Relaxed structures from a DFT study of the reaction SiH3N(CH3)2* → N(CH3)2* + SiH3* on Ni/Si-terminated NiSi(111) precovered with 6.9 Cl per nm²

They can include metastable forms and reference structures, such as a clean host or a free molecule. Learned potentials proposed many of the starting structures, and made any amorphous part.

A slab (Cl8Ni42Si48), relaxed in rev-vdW-DF2 with the first 51 atoms held:
98
Lattice="12.2077 0 0 -3.6401 9.4845 0 0 0 27.5" pbc="T T F"
Si 10.925 0.632 6
Si 5.643 3.794 6
Si 0.36 6.955 6
Ni 10.224 2.833 6.214
Ni 4.942 5.995 6.214
Ni -0.341 9.156 6.214
Si 5.426 0.475 6.349
Si 0.144 3.637 6.349
Si 7.069 6.798 6.349
Si 1.746 1.488 6.425
Si 8.671 4.65 6.425
Si 3.389 7.811 6.425
Ni 3.874 2.291 6.56
Ni -1.409 5.453 6.56
Ni 5.516 8.614 6.56
Si 8.455 1.331 6.774
Si 3.172 4.492 6.774
Si -2.11 7.654 6.774
Ni 6.365 2.25 7.511
Ni 1.083 5.412 7.511
Ni 8.008 8.573 7.511
Ni -0.119 1.743 7.78
Ni 6.806 4.905 7.78
Ni 1.523 8.066 7.78
Si 9.998 2.662 8.517
Si 4.716 5.824 8.517
Si -0.567 8.985 8.517
Ni 2.372 1.702 8.731
Ni 9.297 4.863 8.731
Ni 4.015 8.025 8.731
Si 6.102 0.357 8.942
Si 4.499 2.505 8.866
Si 0.82 3.518 8.942
Si -0.783 5.667 8.866
Si 7.745 6.68 8.942
Si 6.142 8.828 8.866
Ni 8.229 1.16 9.077
Ni 2.947 4.321 9.077
Ni -2.336 7.483 9.077
Si 0.603 0.2 9.291
Si 7.528 3.361 9.291
Si 2.246 6.522 9.291
Ni 10.721 1.119 10.028
Ni 5.438 4.28 10.028
Ni 0.156 7.441 10.028
Ni 4.236 0.612 10.296
Ni -1.046 3.773 10.296
Ni 5.879 6.934 10.296
Si 2.147 1.531 11.033
Si 9.072 4.692 11.033
Si 3.789 7.854 11.033
Ni 6.741 0.567 11.166
Ni 1.403 3.757 11.228
Ni 8.329 6.891 11.317
Si 8.861 1.375 11.415
Si 3.557 4.52 11.397
Si -0.132 5.564 11.406
Si -1.73 7.647 11.4
Si 6.802 8.719 11.363
Si 5.156 2.373 11.494
Ni 7.296 3.134 11.523
Ni 0.394 0.027 11.615
Ni 2.028 6.372 11.595
Si -0.293 2.226 11.743
Si 6.599 5.351 11.797
Si 1.335 8.579 11.787
Ni 4.447 6.311 12.628
Ni -0.828 9.418 12.599
Ni 9.788 3.067 12.729
Ni 3.228 2.604 12.814
Ni 4.94 8.955 12.803
Ni -1.996 5.748 12.867
Si 6.609 0.4 13.537
Ni 7.394 8.682 13.509
Ni 0.448 5.651 13.57
Ni 5.765 2.563 13.725
Si 7.849 3.482 13.79
Ni -0.287 1.771 13.898
Si 9.693 1.074 14.018
Si 4.196 4.331 13.967
Ni 6.322 5.092 13.98
Si 2.559 6.171 13.963
Si 8.268 6.503 14.013
Ni 1.165 8.229 13.952
Si -2.705 9.083 13.973
Si 4.21 0.949 14.162
Si 1.578 3.66 14.16
Si 5.758 7.34 14.249
Si -0.98 4.033 14.259
Si -1.001 7.383 14.257
Cl 0.679 0.771 15.806
Cl 2.329 7.338 15.787
Cl 9.108 1.228 16.025
Cl 8.36 6.111 16.111
Cl 2.107 3.601 16.25
Cl -1.297 4.029 16.302
Cl 5.402 7.351 16.29
Cl -0.954 7.493 16.366
